r²SCAN predicts that an O atom (bonded to 2 In and 2 Ga; 3.28 Å from the defect) at an O vacancy (charge 0; the missing O was bonded to 3 Ga; nearest metals Ga at 1.4 Å, Ga at 1.8 Å, Ga at 2.2 Å, Ga at 3.4 Å and Ga at 3.4 Å) in amorphous oxide of In and Ga in the atomic ratio 1:5 (remark: such values missed their lab check; a learned potential made the glass) has a C_Q (e²qQ/h) of ¹⁷O of -2.12 MHz and an asymmetry parameter of the nuclear quadrupole interaction of 0.67.
HISS + transition-state theory with r2SCAN prefactors gives interstitial fluorine in amorphous InGaZnO4 quenched at 3 K/ps (mean across sites) (remark: a learned potential made the glass; not checked against measurements; a lower hop is often missed; one hop doesn't show how mobile it is) a log10 of the F jump frequency per second via the lowest-barrier path, q = -1, at 100 °C of -0.5, a log10 of the F jump frequency per second via the lowest-barrier path, q = -1, at 250 °C of 3.3 and a log10 of the F jump frequency per second via the lowest-barrier path, q = -1, at 400 °C of 5.5.
r²SCAN predicts that a pair made of a germanium dopant on a gallium site and an indium dopant on a gallium site in hexagonal gallium mononitride (defect charge of +1) (remark: such values missed their lab check) has a ΔEB(N 1s) w.r.t. perfect bulk (initial-state approx., 1 atom, 1.2 Å from defect center) of 0.82 eV, a N 1s binding-energy shift from the defect-free crystal in the initial-state approximation (average of 2 atoms 2.5 Å from the defect center) of 0.97 eV, a N 1s binding-energy shift from the defect-free crystal in the initial-state approximation (average of 2 atoms 2.6 Å from the defect center) of 0.24 eV, a ΔEB(N 1s) w.r.t. perfect bulk (initial-state approx., 1 atom, 3.3 Å from defect center) of 0.91 eV, a ΔEB(N 1s) w.r.t. perfect bulk (initial-state approx., 1 atom, 3.5 Å from defect center) of 0.21 eV and a ΔEB(N 1s) w.r.t. perfect bulk (initial-state approx., 1 atom, 3.6 Å from defect center) of 0.45 eV.
r2SCAN+rVV10 predicts that the short-circuited RuO2(100)/Pca2_1-Hf0.5Zr0.5O2(001)/RuO2(100) heterostructure with each electrode terminated by its O plane (8 cation planes thick, ordered alloy, rutile RuO2 strained to fit the film, abrupt single-domain model, polarization counted from cubic fluorite, with 1/2 O added and 1/2 H added for each outermost cation at its top interface, polarized away from the top interface, at the interface that the polarization points away from) (remark: not checked against measurements; the film became distorted at an interface; the film reconstructed here) has an area-normalised count of contacts from film zirconium to electrode oxygen of 3.8 per nm², a minimum distance between Zr in the film and O in the electrode of 2.15 Å, an average Zr(film)–O(electrode) bond length of 2.43 Å, an area-normalised count of contacts from film hafnium to electrode oxygen of 2.5 per nm², a minimum distance between Hf in the film and O in the electrode of 2.20 Å and an average Hf(film)–O(electrode) bond length of 2.26 Å.
r2SCAN with half a core hole predicts that an O atom (neighbours Ga at 1.83 Å (which has 4 O), Ga at 1.89 Å (5 O), Ga at 2.14 Å (5 O); 1.59 Å from the defect) at an O vacancy (charge +2; the missing O was bonded to 3 Ga; nearest metals Ga at 1.4 Å, Ga at 2.0 Å, Ga at 2.3 Å, Ga at 2.7 Å and Ga at 3.3 Å) in non-crystalline Ga2O3 (remark: such values missed their lab check; a learned potential made the glass) has a ΔE_onset (O K-edge XAS, relative to the same atom without the defect) of -0.92 eV and a defect-induced shift of the same atom's O K-edge absorption centroid of -0.02 eV.
r2SCAN on HSE06 geometries gives a pair made of silicon on the nitrogen site and silicon on the nitrogen site in β-trisilicon tetranitride [P6_3/m, No. 176] (charge +1, spin 1/2, on the N site with 3 Si at a mean 1.73 Å and the N site with 3 Si at a mean 1.73 Å, about C3 symmetry, nucleus: N with 3 Si at 1.71 to 1.73 Å, 5.42 Å from the atom with the most spin, mean of 3 alike) (remark: this charge is never the stable one; in a test radical the isotropic part was over 25% off the all-electron value) a ¹⁴N isotropic hyperfine coupling constant of 0.65 MHz and a dipolar hyperfine coupling T of ¹⁴N (A∥ = A_iso + 2T) of 0.21 MHz.
HSE06//r2SCAN+rVV10 gives the reaction HBr(g) → HBr(surface, split or whole) on initially bare α-Al2O3(1-102), after adsorbing 0.8 HBr per nm² (1.22 nm² cell) (remark: not checked against measurements) a mean reaction energy between zero coverage and this coverage of -1.76 eV.
PBEsol on HSE06 geometries gives an N vacancy (charge -1; 5.1 Å into the amorphous Si3N4 from the interface at the Ga face (0001) of GaN; nearest its centre are Si at 1.7 Å, Si at 2.0 Å and N at 2.7 Å) in a stack of Si3N4/GaN stack with interfaces on the polar GaN faces (remark: atoms' shifts narrowly missed their lab check; one small model of the interface; includes a wider rearrangement of the stack; atoms move off their sites; a lower structure may be missing) an initial-state shift in the 2p binding energy of one silicon atom caused by the defect centered 1.7 Å away of -0.88 eV, an initial-state shift in the 2p binding energy of one silicon atom caused by the defect centered 2.0 Å away of -1.55 eV, an initial-state ΔBE(N 1s) due to the defect (single atom, lower ΔBE of 2 site types 2.7 Å from defect center) of -1.68 eV, an initial-state N 1s BE shift due to the defect for the atom with the higher of 2 distinct values 2.7 Å from its center of -1.14 eV, an initial-state shift in the 1s binding energy of one nitrogen atom caused by the defect centered 2.8 Å away of -0.15 eV and a change in N 1s binding energy on introducing the defect (initial-state model, 2-atom average at 3.0 Å from the defect centre) of -0.54 eV.
LAK with a full core hole on r2SCAN geometries gives an O atom (neighbours Zn at 1.96 Å (which has 4 O), Zn at 2.00 Å (4 O), Zn at 2.01 Å (4 O), In at 2.37 Å (6 O)) in amorphous oxide of In and Zn in the atomic ratio 1:3 (pristine structure from quench run 6, 1 eV line broadening, absolute energy scale set by the measured peak of ZnO) (remark: such values missed their lab check; a learned potential made the glass) an E_onset (O K-edge, σ = 0.25 Mb) of 531.63 eV, a centroid energy of the O K-edge absorption spectrum between 528 and 548 eV of 538.49 eV, an O K-edge NEXAFS peak position (1st of 3) of 533.5 eV, a photon energy of O K-edge absorption peak 2 of 3 of 536.5 eV and a position of the 3rd of 3 oxygen K-edge X-ray absorption peaks of 546.1 eV.
PBE0-D3(BJ)/SMD//B3LYP-D4 with no outer waters predicts that the aqueous conversion of [TaOF2(OH)2(H2O)]⁻ (distorted octahedral, singlet) to [TaF2(OH)4]⁻ (octahedral, singlet) (equation balanced using liquid H2O) (remark: not checked against measurements) has a Gibbs energy change under standard-state conditions at 25 °C of 1.8 kJ mol⁻¹.
HSE06 on r2SCAN geometries gives a Ga atom (bonded to 4 O; 3.10 Å from the defect) at an O vacancy holding one H (charge -1; as H on metal; the missing O was bonded to 2 In and 1 Ga; nearest metals Ga at 1.7 Å, In at 1.8 Å, In at 2.2 Å, Ga at 3.1 Å and Ga at 3.4 Å) in amorphous In-Ga-Zn oxide (In:Ga:Zn = 3:2:1) (remark: such values missed their lab check; a learned potential made the glass; it may ionize in a larger cell; metals trap two of the electrons, and in HSE06 such forms are almost never as stable as charge +1) a ⁷¹Ga C_Q of -19.7 MHz.
optB86b-vdW on r2SCAN geometries predicts that Rh on Ta's site in Ta [P42/mnm] (the lowest of the inequivalent sites) (remark: not checked against measurements) has an E_sol(Rh) vs. bulk Rh of -1.36 eV.
r2SCAN-D4/SMD//B3LYP-D4 with 12 explicit outer waters predicts that the reaction [Zr(OH)2(H2O)6]²⁺ + C4H6O5 ⇌ [Zr(C4H4O5)(H2O)5]²⁺ + 3 H2O in aqueous solution (ligand, in any protonation state: L-malate) (remark: not checked against measurements, and ωB97M-V/SMD's mean absolute error on binding constants is 2.5 log units) has a log Keq at 25 °C of 7.0.
HISS gives a vacant oxygen site near the boundary between the Al2O3 overlayer and indium-terminated InP(001) (2.5 Å into the amorphous Al2O3 from interface 1, the upper cation-terminated (001) face of InP against Al2O3, total charge +1, reaction: H in the O vacancy → the vacancy + H on a nearby anion) (remark: one path at one site in one model; not checked against measurements) a forward energy barrier of 1.81 eV, an activation energy of the reverse reaction of 0.42 eV and a total-energy change from initial to final state of 1.39 eV.
r²SCAN gives an O atom (bonded to 3 In and 1 Zn; 3.12 Å from the defect) at an O vacancy (charge +2; the missing O was bonded to 3 In and 2 Zn; nearest metals In at 2.3 Å, Zn at 2.5 Å, In at 2.5 Å, Zn at 2.5 Å and In at 2.6 Å) in amorphous In-Ga-Zn-O (In:Ga:Zn = 4:1:1) (remark: not checked against measurements; a learned potential made the glass; includes a lasting rearrangement of the glass; without the cell's charged background, about 0.2 eV higher per unit of positive charge; with the core hole its sign may differ) an O 1s binding energy shift in the initial-state approximation, relative to the O mean in the pristine film of 0.37 eV and an O 1s BE shift (initial state only, same atom, defective minus pristine) of 0.30 eV.
DD-r2SCAN predicts that a nickel dopant on an aluminum site in rhombohedral lanthanum aluminium oxide [R-3c, No. 167] (lowest-energy structure taken separately for each charge) (remark: not checked against measurements) has a trap level Et − Ev (1+/0) of 1.55 eV.
HSE06 on r2SCAN geometries gives an O atom (bonded to 1 In, 1 Ga and 2 Zn; 3.54 Å from the defect) at interstitial H (charge +1; as a hydroxyl; nearest metals Zn at 2.4 Å, Ga at 2.6 Å, Zn at 2.6 Å, Zn at 2.7 Å and In at 2.8 Å) in amorphous In-Ga-Zn-O (In:Ga:Zn = 5:1:6) (remark: such values missed their lab check; a learned potential made the glass) a C_Q (e²qQ/h) of ¹⁷O of 3.08 MHz.
r²SCAN gives a Ga atom (neighbours O at 1.86, 1.90 and 1.91 Å; H at 1.54 Å; nearest metal Zn at 3.09 Å; 1.54 Å from the defect) at interstitial H (charge -1; as H on metal; nearest metals Ga at 1.5 Å, Ga at 2.7 Å, Ga at 2.8 Å, Ga at 3.2 Å and Zn at 3.4 Å) in amorphous oxide of Ga and Zn in the atomic ratio 5:1 (remark: not checked against measurements; a learned potential made the glass; usually not the lowest form at this charge; without the cell's charged background, about 0.2 eV higher per unit of positive charge; with the core hole its sign may differ) a Ga 1s binding energy shift in the initial-state approximation, relative to the Ga mean in the pristine film of 0.22 eV and a Ga 1s BE shift (initial state only, same atom, defective minus pristine) of -0.04 eV.
harmonic transition-state theory on rev-vdW-DF2 predicts that the reaction SiCl4* → SiCl3* + Cl* on Si-terminated NbSi2(10-12) precovered with 5.2 I per nm² (1.53 nm² cell) (remark: this method missed its lab check on clean surfaces' barriers; the surface itself rearranges; may be too fast, as any rise to the separated fragments isn't counted) has a log10 of the forward rate constant in s⁻¹ at 200 °C of -0.8, a log10 of the forward rate constant in s⁻¹ at 300 °C of 1.4, a log10 of the forward rate constant in s⁻¹ at 400 °C of 3.0 and a log10 of the unblocked reaction probability per gas-surface encounter at 300 °C (no blocking by the layer) of -10.7.
PBEsol gives the band of the Si-Cl stretch of Cl bonded to Si (one mode per cell) at the reacting site after the step GeCl4(g) → GeCl3* + Cl* (at two bonded surface atoms (bare Si and bare Si)) on (110)-oriented silicon with hydrogen surface termination outside the reaction site (computational cell 1.3 nm² in area) (remark: the product may have lower forms) an average length of the stretching bonds of 2.085 Å.
rev-vdW-DF2 on r2SCAN+rVV10 geometries predicts that the reaction Ta-N + H2S → Ta-SH + H-N of one molecule with one Ta-N bond in amorphous Ta3N5 (at one 2.09 Å bond picked as typical, with the attacked Ta bonded to 5 N, and the leaving N to 4 Ta at angles of 97°, 99° and 148° to the bond) (remark: the same calculation in r2SCAN+rVV10 missed its lab check on reaction energies; a learned potential made the glass; other bonds change too; the search is unsure in glasses with a metal; the attacked bond doesn't fully break) has a reaction energy relative to the gas-phase molecule and the pristine glass (negative = exothermic) of 1.25 eV.
r2SCAN on HSE06 geometries gives a palladium dopant on a silicon site in 4H-carborundum [P6_3mc, No. 186] (4H polytype, charge -1, spin 3/2, on the hexagonal site of Si, about C3v symmetry, nucleus: C with 4 Si at 1.88 to 1.89 Å, 4.77 Å from the atom with the most spin, mean of 3 alike) (remark: in a test radical the isotropic part was over 25% off the all-electron value) an isotropic ¹³C hyperfine coupling constant of 6.06 MHz and an axial component b of the carbon-13 hyperfine tensor (A∥ = a + 2b) of 1.00 MHz.
rev-vdW-DF2 on r2SCAN+rVV10 geometries predicts that the reaction S-S + HCl → S-Cl + H-S of one molecule with one S-S bond in glassy GeS2 (chosen typical bond 2.06 Å, attacked S 1×S + 1×Ge, leaving S 1×S + 1×Ge at 94° to the bond) (remark: not checked against measurements; a learned potential made the glass) has an E(pre-reaction complex) − E(empty glass) − E(free molecule) of -0.34 eV.
r2SCAN on HSE06 geometries gives a silver dopant on a magnesium site in rock-salt magnesium monoxide (charge +2, spin 1/2, about D4h symmetry, nucleus: Ag with 6 O at 2.02 to 2.17 Å, part of the defect and with the most spin) an integrated spin magnetization in the atom's Voronoi volume of 0.320 electrons.
r2SCAN+rVV10//rev-vdW-DF2 gives Mo(CO)6 adsorbed on Si-terminated tetragonal MoSi2(112) precovered with 3.6 N(CH3)2 per nm² (slab area 1.65 × 10⁻¹⁴ cm² per cell) (remark: the same calculation in rev-vdW-DF2 missed its lab check on clean surfaces; an adsorbed state may be short-lived; it binds differently on the clean surface) a shift in adsorption energy vs. the clean surface (positive if weaker) of 0.15 eV.
LAK ΔSCF on r2SCAN geometries gives a metal with a share of the trapped electrons at an O vacancy holding one H (charge -1; with two electrons trapped on metals) in amorphous In-Ga-Zn-O (In:Ga:Zn = 2:3:1) (remark: not checked against measurements; a learned potential made the glass; without the cell's charged background, about 0.2 eV higher per unit of positive charge; some sites may ionize in a larger cell; some sites aren't minima in HSE06; some sites include a lasting rearrangement of the glass; most sites are probably less stable than at charge +1) an average Ga 2p binding energy shift for 24 sites occupied by Ga, with respect to the Ga average in the defect-free film of -0.60 eV, a minimum Ga 2p core-level shift (CLS) across 24 Ga sites, referenced to the mean Ga binding energy in the defect-free film of -1.01 eV, a maximum ΔEB(Ga 2p) over 24 Ga-occupied sites, referenced to the mean for Ga in the defect-free film of 0.02 eV, an average In 3d binding energy shift for 26 sites occupied by In, with respect to the In average in the defect-free film of -0.44 eV, a minimum In 3d core-level shift (CLS) across 26 In sites, referenced to the mean In binding energy in the defect-free film of -0.75 eV and a maximum ΔEB(In 3d) over 26 In-occupied sites, referenced to the mean for In in the defect-free film of 0.22 eV.
HSE06 predicts that a ruthenium dopant on an aluminum site in 2H-aluminium nitride (charge +2, spin 1/2, about Cs symmetry, nucleus: N with 3 Al at 1.95 to 1.96 Å and 1 Ru at 1.96 Å, 1.96 Å from the atom with the most spin) has a site-projected net spin of p character (PAW sphere) of 0.033 electrons.
LAK with a full core hole on r2SCAN geometries predicts that an O atom (neighbours Zn at 1.96 Å (which has 4 O), Zn at 1.97 Å (4 O), Ga at 2.01 Å (5 O), In at 2.13 Å (5 O)) in amorphous In-Ga-Zn oxide (In:Ga:Zn = 1:3:6) (defect-free, quenched sample 5, 1 eV broadening, energy scale calibrated to ZnO's measured peak) (remark: such values missed their lab check; a learned potential made the glass) has an E_onset (O K-edge, σ = 0.25 Mb) of 532.09 eV, a centroid energy of the O K-edge absorption spectrum between 528 and 548 eV of 538.87 eV, an O K-edge NEXAFS peak position (1st of 5) of 534.0 eV, a photon energy of O K-edge absorption peak 2 of 5 of 538.2 eV, a position of the 3rd of 5 oxygen K-edge X-ray absorption peaks of 539.8 eV and an O K-edge XAS peak position (4th of 5 peaks) of 542.1 eV.
optB86b-vdW on r2SCAN geometries gives sodium diffusion by exchange with a vacancy in cubic hafnium(IV) carbide (HfC) [Fm-3m, No. 225] (substitutional on the Hf site, paired with a Hf vacancy, chemical potentials limited by the elemental phases or spontaneous vacancy formation, competing compounds neglected) (remark: the same calculation in r2SCAN missed its lab check; a lower path may be missing; diffusion in real samples may be far faster) a Hf-rich activation energy for diffusion via equilibrium vacancies of 11.07 eV and a C-rich activation energy for diffusion via equilibrium vacancies of 9.65 eV.
r2SCAN ΔSCF on r2SCAN+rVV10 geometries gives a Si atom (bonded to 2 N and 2 C) of intact adsorbed SiMe2(NMe2)2 on GaAs(110) (clean surface) (at a coverage of 0.74/nm²) (remark: not checked against measurements) a Si 2p3/2 core-level shift relative to Si bonded to 2 N and 2 C in gas-phase SiMe2(NMe2)2 of 0.51 eV, an initial-state part of the Si 2p3/2 shift (relative to Si bonded to 2 N and 2 C in gaseous SiMe2(NMe2)2) of 1.78 eV and a final-state (screening) part of the Si 2p3/2 shift (relative to Si bonded to 2 N and 2 C in gaseous SiMe2(NMe2)2) of -1.27 eV.
PBEsol gives monolayer TiOBr2 (NbOI2 type) (antipolar ordering by rows (alternate rows reversed), polar-phase lattice) (remark: not checked against measurements) an energy change on going from the polar form to this one of 1.9 meV per 8-atom cell.
PBEsol on HSE06 geometries predicts that a pair made of a gallium dopant on a hafnium site and a nitrogen dopant on an oxygen site in ordered Hf0.5Zr0.5O2 [Pc, No. 7] (polar orthorhombic phase, Hf and Zr in alternate (001) planes, charge +1, spin 1/2, on the O site with 2 Hf and 1 Zr at a mean 2.11 Å, about C1 symmetry, nucleus: Zr with 7 O at 2.04 to 2.31 Å, 3.08 Å from the atom with the most spin) (remark: the isotropic part is numerically unsure by about 3 MHz; the isotropic part lacks core polarization) has an a_iso(⁹¹Zr) of -21.5 MHz.